Cr1 O8 Rb1 V3 [Cm] by r2SCAN+U -> bulk elastic modulus 158 GPa
Pd1 Pt3 S4 [P42/m] by r2SCAN -> bulk elastic modulus 155 GPa